crystal, space group, case, functional, result
BiScNbO6, P4_2nm, -, r²SCAN, net magnetic moment μ 0.00 μB/atom
Sb2(SO4)3, R-3c, 121Sb Mössbauer spectrum, r²SCAN, antimony isomer shift referenced to InSb -7.56 mm/s; Sb quadrupole coupling constant 11.39 mm/s; Sb-site V_zz -26.0 ×10²¹ V/m²; η of the EFG at Sb 0.00